indium aluminum phosphide InAl₃P₄ (P4̄3m), Zr_Al, atomically ordered alloy / HSE06 / distance from the Zr atom to its nearest neighbour, P (charge +1): 2.50 Å / displacement of the Zr atom from the lattice site (charge +1): 0.02 Å / distance from the Zr atom to its nearest neighbour, P (charge 0): 2.54 Å / displacement of the Zr atom from the lattice site (charge 0): 0.01 Å
Al(N(CH₃)₂)2I* → Al(N(CH₃)₂)2* + I* step on η2-CuAl(001), Al/Cu-terminated, Miller indices for b < c < a / rev-vdW-DF2 (remark: this method puts whole depositions too far uphill) / reaction energy (each species adsorbed separately): -0.05 eV
gas-phase silylation reaction VOCl₃ + SiH₂Cl₂ → VO(SiHCl₂)Cl₂ + HCl / transition-state theory with Eckart tunneling on r2SCAN-D4//ωB97X-D3(BJ) (remark: not checked against measurements) / log10 of the rate constant in cm³ molecule⁻¹ s⁻¹ (100 °C, high-pressure limit): -36.4 / log10 of the rate constant in cm³ molecule⁻¹ s⁻¹ (200 °C, high-pressure limit): -31.7 / log10 of the rate constant in cm³ molecule⁻¹ s⁻¹ (300 °C, high-pressure limit): -28.7 / log10 of the rate constant in cm³ molecule⁻¹ s⁻¹ (400 °C, high-pressure limit): -26.5
β-Ga2O3 (C2/m), Fe on Ga's site next to N on O's site, charge +1, spin 5/2, on the Ga site with 6 O at a mean 2.00 Å and the O site with 3 Ga at a mean 1.87 Å, about Cs symmetry, nucleus: Ga with 3 O at 1.83 to 1.86 Å and 1 N at 1.96 Å, 3.39 Å from the atom with the most spin, mean of 2 alike / PBEsol on HSE06 geometries (remark: the isotropic part lacks core polarization) / isotropic ⁶⁹Ga hyperfine coupling a: 6.81 MHz / axial ⁶⁹Ga hyperfine coupling b (A∥ = a + 2b): 0.73 MHz
bare W(110), surface W atom (bonded to 10 W, and to S of the adsorbate; level with the adsorbate-free surface's top heavy atom; one of 2 alike) beside intact adsorbed BuSH, coverage 0.88 per nm² / r2SCAN+rVV10 (remark: at best metastable, as a reacted form is lower) / shortest bond length W-W: 2.70 Å / longest bond length W-W: 3.20 Å / bond length W-S (to the adsorbate): 2.42 Å
single WS₂ sheet, one impact of a neutral 25 eV Ar atom, θi = 0°, aim point 0.1 Å off the centre of the largest gap between the top atoms, impact parameters 1.73 Å and 1.87 Å to two S atoms at the top, T = 0 K, at the instant of maximum force on the projectile / RPBE on r2SCAN geometries (remark: not checked against measurements; one trajectory, not a mean) / potential energy (relative to the slab at rest and the projectile far away): 11.69 eV
a-In–Ga–Zn–O with cation ratio In:Ga:Zn = 1:2:1, Zn atom (bonded to 5 O; to 6 O without the defect; 2.73 Å from the defect) at interstitial H (charge +1; as a hydroxyl; nearest metals Ga at 2.4 Å, Ga at 2.4 Å, Zn at 2.6 Å, Zn at 2.7 Å and In at 2.8 Å) / r²SCAN (remark: not checked against measurements; a learned potential made the glass; without the cell's charged background, about 0.2 eV higher per unit of positive charge; with the core hole its sign may differ) / initial-state Zn 1s binding-energy shift (relative to its element's mean in the defect-free film): 0.20 eV / initial-state Zn 1s binding-energy shift (relative to the same atom without the defect): 0.18 eV
zincite (ZnO), Liᵢ-N_O associate, charge 0, Cs symmetry, local vibrational mode: the 2nd highest of 6 / r²SCAN (remark: its lab check passed, but had no case like this) / harmonic wavenumber: 629 cm-1 / harmonic wavenumber (¹⁵N in place of ¹⁴N at the defect's N): 613 cm-1 / harmonic wavenumber (⁶Li in place of ⁷Li at the defect's Li): 633 cm-1
interstitial O near the interface of amorphous HfO2 on amorphous In2O3, 0.0 Å into the amorphous HfO2 from interface 1, bonded to 1 Hf + 2 O at charge +2, bonded to 2 Hf + 1 In at charge -2 / HSE06 (remark: one site in one model) / net spin moment (charge state -1): 1 μB / length of the O atom's shortest bond, to Hf (charge state -1): 2.074 Å / intrinsic atomic orbital (IAO) charge of the O atom (charge state -1): -0.63 e / largest Hirshfeld spin of one atom, on O (charge state -1): 0.48 μB
Ti at the symmetric Σ9 (221)[11̄0] tilt GB in Ir (fcc), Ir-site substitution, solute areal density 1.13 nm⁻² / LAK + Landauer transport (remark: the same calculation in r2SCAN missed its lab check on pure metals' clean boundaries; may not be converged) / specific resistance added to the clean boundary's: 0.076 fΩ m² / specific resistance: 0.751 fΩ m² / mean electron reflection probability: 59.1 % / Landauer conductance per area: 0.7873 ×10¹⁵ S/m²
hexagonal BN, O_N-O_N associate, defect charge -1, point-group symmetry C1, measured lattice constants / HSE06 / mean distance from O to 2 B neighbours (for the defect's O with the shorter distance to its nearest B): 1.375 Å / mean distance from O to 2 B neighbours (for the defect's O with the longer distance to its nearest B): 1.404 Å
(111) surface of silicon with every outermost atom terminated by a single hydrogen atom, etch step (*Si)3Si(OH) + H2O(g) + NH3(g) → (*Si)2Si(OH)2 + *SiH + NH3(g) (H2O breaking the Si-Si back bond, with NH3 as the proton's relay), cell area 1.15 nm² / HSE06-D3(BJ)//r2SCAN+rVV10 with a ωB97M-V cluster correction (remark: not checked against measurements) / co-adsorption energy of both molecules before reaction (negative if bound): -0.89 eV / reaction energy (from the separated reactants to the separated products): -0.23 eV / reaction energy (from the separated reactants to the adsorbed products, before desorption): -0.41 eV / desorption energy of the gaseous product: 0.18 eV
Al(dmap)(CH3)2 adsorbed on Al-terminated θ-CuAl2(001) precovered with 3.3 dmap per nm², 1.83 nm² cell, dmap: 1-dimethylamino-2-propoxide / RPBE//rev-vdW-DF2 (remark: the same calculation in rev-vdW-DF2 missed its lab check on clean surfaces; it binds differently on the clean surface) / change in adsorption energy from the clean surface (positive if weaker): 0.64 eV
cubic diamond (C), Ba_C, q = +2, spin state 2S = 2 / HSE06 (remark: from a small supercell, whose images affect the defect strongly) / distance from Ba to C (the 4 nearest C): 2.08 Å / stretching force constant between Ba and C (the 4 nearest C): 17.4 eV/Å²
interstitial O near the a-ZrO₂/a-Al₂O₃ interface, 3.2 Å inside a-ZrO₂ from interface 2, coordinated by 2 O (q = +2) or 3 Zr (q = -2) / TASK (remark: one site in one model; the defect moves or rebonds away from this site; its depth differs with its charge; the same calculation in HSE06 missed its lab check) / effective correlation energy U (charge 0): 1.09 eV / effective correlation energy U (charge -1): -0.17 eV
monoclinic ZrO₂, Ti_Zr-N_O associate, charge 0, spin 1/2, on the O site with 3 Zr at a mean 2.09 Å, about C1 symmetry, nucleus: O with 1 Ti at 1.86 Å and 2 Zr at 2.15 to 2.22 Å, 2.66 Å from the atom with the most spin / DD-PBE0 on HSE06 geometries (remark: this charge is never the stable one) / isotropic ¹⁷O hyperfine coupling a: -12.4 MHz / axial ¹⁷O hyperfine coupling b (A∥ = a + 2b): -9.62 MHz / quadrupole coupling eQVzz/h of ¹⁷O: -1.37 MHz / net spin on the atom (in its Voronoi cell): 0.059 electrons